First-principles data

[r2SCAN meta-GGA] ordered ZnGa₁.₇₅Al₀.₂₅ (P3̄m1, #164): number of 3d electrons per zinc atom in filled states = 9.9, barycentre of the filled part of the Zn 3d band referenced to the Fermi energy = -7.83 eV, number of 4s electrons per gallium atom in filled states = 1.3, barycentre of the filled part of the Ga 4s band referenced to the Fermi energy = -5.92 eV, number of 4p electrons per gallium atom in filled states = 2.3, barycentre of the filled part of the Ga 4p band referenced to the Fermi energy = -4.08 eV
[r2SCAN meta-GGA] Nb-Mo-Al-Sn compound Nb₃Mo₃AlSn (R3, #146): Nb 4d projected DOS at the Fermi level (states/eV per Nb atom) = 0.63, Mo 4d projected DOS at the Fermi level (states/eV per Mo atom) = 0.48, Al 3p projected DOS at the Fermi level (states/eV per Al atom) = 0.18, Sn 5s projected DOS at the Fermi level (states/eV per Sn atom) = 0.016, Sn 5p projected DOS at the Fermi level (states/eV per Sn atom) = 0.12
[r2SCAN+rVV10] La3PSe2 (C2/m): formation energy from the elements = -2.19 eV atom⁻¹
[r2SCAN meta-GGA] hafnium palladium phosphide (HfPd₅P) (P4/mmm, #123): number of 5d electrons per hafnium atom in filled states = 2.7, barycentre of the filled part of the Hf 5d band referenced to the Fermi energy = -3.81 eV, number of 4d electrons per palladium atom in filled states = 9.2, barycentre of the filled part of the Pd 4d band referenced to the Fermi energy = -3.89 eV, number of 3p electrons per phosphorus atom in filled states = 3.6, barycentre of the filled part of the P 3p band referenced to the Fermi energy = -5.36 eV
[r2SCAN meta-GGA] Sr-Ag-Sn compound SrAg₅Sn₇ (Imm2, #44): Drude plasma frequency = 4.03 eV, Fermi velocity vF (rms) = 6.42 ×10⁵ m/s, electrical resistivity times electron MFP = 21.0 ×10⁻¹⁶ Ω m², ħω_p,min = 3.94 eV, largest principal value of ωp = 4.18 eV, electrical resistivity times electron mean free path (ρ·λ) for transport along the best axis = 19.1 ×10⁻¹⁶ Ω m²
[r2SCAN+rVV10] ZnSnSb2 (I-42d), 119Sn Mössbauer spectrum: δ(Sn) relative to CaSnO₃ or SnO₂ = 1.96 mm/s, quadrupolar splitting for Sn = -0.04 mm/s, Vzz at the Sn nucleus = 0.48 ×10²¹ V/m², EFG asymmetry parameter η at the Sn site = 0.00
[r2SCAN meta-GGA] Y-Au-Zn compound YAu₂Zn₂ (I4/mmm, #139): g(EF) = 0.42 per eV per atom
[r2SCAN meta-GGA] La4Rh2Ag5 (P2/m): σ_abs/V for a small spherical nanoparticle in water at λ = 400–700 nm = 21 μm²/μm³, σ_abs/V for a small spherical nanoparticle in water at λ = 700–1350 nm = 5.9 μm²/μm³
[r2SCAN+rVV10] potassium barium mercury selenide (K₂BaHg₂Se₄) (C2/m, #12): number of 3p electrons per potassium atom in filled states = 6.0, centroid of the occupied K 3p PDOS (E_VBM = 0) = -13.57 eV, number of 5p electrons per barium atom in filled states = 6.0, centroid of the occupied Ba 5p PDOS (E_VBM = 0) = -12.24 eV, number of 5d electrons per mercury atom in filled states = 10, centroid of the occupied Hg 5d PDOS (E_VBM = 0) = -6.60 eV
[r2SCAN meta-GGA] NiRh5Zn4 (P4/mmm): (ρλ)_max (worst transport axis) = 15.9 ×10⁻¹⁶ Ω m², degree of transport spin polarisation = 13 %
[r2SCAN meta-GGA] indium tungsten selenide (InW₄Se₈) (F4̄3m, #216): W-site μ_spin magnitude (incl. SOC) = 0.15 Bohr magnetons, total ms (with SOC) = 0.89 μB per formula unit
[r2SCAN meta-GGA] Y-Rh-In compound Y₄Rh₃In (P4/mmm, #123): distance between the nearest yttrium and rhodium atoms = 2.97 Å, distance between the nearest yttrium and indium atoms = 3.11 Å
[r2SCAN meta-GGA] NbCoNi2 (Amm2): bulk modulus = 210 GPa
[r2SCAN meta-GGA] Fe₃GeC (Cmcm, #63): Fe 3d projected DOS at the Fermi level (states/eV per Fe atom) = 0.46, Ge 4s projected DOS at the Fermi level (states/eV per Ge atom) = 0.025, Ge 4p projected DOS at the Fermi level (states/eV per Ge atom) = 0.099, C 2p projected DOS at the Fermi level (states/eV per C atom) = 0.23
[r2SCAN+rVV10] C₁₃H₁₂N₄O (P2₁, #4): mean C Bader volume = 9.6 Å³, mean H Bader volume = 6.4 Å³, mean O Bader volume = 14.5 Å³, mean N Bader volume = 14.6 Å³
[r2SCAN meta-GGA] Y-Cu-Ga compound YCu₃Ga₂ (P6₃/mmc, #194): position of the reflectivity dip = 410 nm, reflectivity at the bottom of the spectral dip = 39 %